Computed values

[rev-vdW-DF2] hydroxylated α-cristobalite SiO₂(101) (single silanols, 4.9 OH/nm²), band of the wag of SiH2 bonded to two O (mixed with the Si-O stretch of OH bonded to Si; one mode per cell) at the reacting site after the step O-SiH2I* + H2O → O-SiH2(OH)* + HI (earlier: SiH2I2 binds at O-H and loses I as HI), 1.6 nm² cell (remark: not checked against measurements; the product may have lower forms): infrared intensity per cell for polarization perpendicular to the surface = 3.1 km/mol
[PBEsol] (110) face of GaAs whose topmost Ga atoms each carry one OH and whose topmost As atoms each carry one H, band of the torsion of OH bonded to Ga (one mode per cell) at the reacting site after the step O-H* + SiMe3(NMe2) → O-SiMe3* + HNMe2, 1.4 nm² cell (remark: not checked against measurements; the product may have lower forms): infrared intensity per cell for polarization perpendicular to the surface = 5.4 km/mol
[PBEsol] H-covered Si(001)-2×1, band of the rock of SiH2 bonded to two Si (mixed with the rock of GeH2 bonded to two Si; one mode per cell) at the reacting site before the step H* + H* → H2(g) (with both atoms from the first of two neighbouring top atoms that aren't dimerised (SiH-H and GeH-H); each site atom also has an outer H), 2.4 nm² cell (remark: not checked against measurements; less sure, as it couples to atoms that were held): infrared intensity per cell for polarization perpendicular to the surface = 0.1 km/mol
[PBEsol] Ru(0001) + 1/4 ML O (hcp hollows, 2×2), band of the bend of CH bonded to two C and Pt (mixed with the C-C stretch of CH bonded to two C and Pt; rock of CH3 bonded to C; the 4th highest in wavenumber of 7 such; one mode per cell) at the reacting site after the step Pt(MeCp)Me3 → Pt(MeCp)Me2* + Me*, 1.0 nm² cell (remark: not checked against measurements; the product may have lower forms): infrared intensity per cell for polarization perpendicular to the surface = 0.3 km/mol